First-principles data

| Crystal | Symmetry | Case | measured | Theory | Remark | Result |
|---|---|---|---|---|---|---|
| Y3Pt2Ga9 | Immm, No. 71 | (031) surface plane | - | r2SCAN | perhaps lowered by a distortion | surface energy σ 1.17 J m-2 |
| FeB-type MnB | Pnma | - | - | r2SCAN | - | elongation of the equilibrium crystal shape 1.05; flatness of the equilibrium crystal habit 1.054; Wulff area fraction of the main facet family 30 %; weighted surface energy γ̄ (Wulff shape) 2.75 J m-2; nanoparticle formation energy (size 5 nm) -0.285 eV atom⁻¹; particle sphericity from the Wulff construction 0.94 |
| La3AgSnSe7 | P63, No. 173 | (10-10) surface plane | - | r2SCAN | - | r2SCAN energy change on adsorption of H2 without dissociation -0.15 eV |
| NdB6 | Pm-3m, No. 221 | - | density = 4.95 g/cm³ (cubic, theoretical density) | r2SCAN | - | density 4.93 g cm⁻³; DOS at the Fermi level 0.103 per eV per atom |
| La7Rh3 | P63mc, No. 186 | - | - | r2SCAN | - | magnetic moment 0.00 μB/atom |
| Rb2MoAs2O9 | P-1 | - | - | r²SCAN+rVV10 | - | magnetic moment 0.00 μB/atom |
| VBO4 | I-4, No. 82 | - | - | r²SCAN+U | - | density 2.50 g cm⁻³; formation energy ΔEcp relative to the most competing phases 17 meV per atom |
| In4As3S | I-42m | - | - | r²SCAN+rVV10 | - | ΔHf -0.34 eV atom⁻¹ |
| Ca4ZrN4 | P-1, No. 2 | - | - | HSE06 | - | atomic volume 16.9 Å³ per atom |
| pyrochlore Y2Ge2O7 | - | - | - | G0W0 with the Bethe-Salpeter equation (from r²SCAN) | - | lowest direct exciton energy (G0W0+BSE) 5.74 eV; computed excitonic binding energy entering the optical bandgap 0.26 eV |
| polar orthorhombic ZrO2 | - | antimony at the zirconium position | - | r²SCAN, against HSE06's band edges | - | defect acceptor level above the valence band edge 3.20 eV; depth of the defect's deepest level from the nearer band edge 2.29 eV |
| BiSb15Br48 | Cm, No. 8 | (021) surface plane | - | r²SCAN+rVV10 | - | surface energy σ 0.18 J m-2 |
| CdIn4Sb4S | R3m | - | - | r²SCAN with spin-orbit coupling | - | r2SCAN+SOC band gap 0.00 eV |
| monoclinic Li2MnO3 | - | neutral vacant lithium site, at the Li-rich extreme | - | r2SCAN | - | formation enthalpy 4.92 eV |
| MnFe4Ge | Cmmm, No. 65 | - | - | r2SCAN | the magnetic order is undecided | magnetic moment 0.00 μB/atom |
| Sr2La8TiSi5O26 | P1 | - | - | r2SCAN | - | shear modulus μ 53 GPa; elastic modulus 139 GPa |